First-principles data

At the DFT (PBEsol) level, In₂SiO₅ [Cmcm] (remark: without LO-TO splitting) shows a top zone-centre optical mode of 864 cm⁻¹.